At the r2SCAN level, orthorhombic Mg2O7SrTi2 (Imm2) (-2% uniaxial strain along [100]) shows an atomic volume of 11.1 Å^3/atom. According to r2SCAN, tetragonal Na2PSe4Tl (I-42m) (at 4 GPa) has an atomic volume of 24.8 Å^3/atom.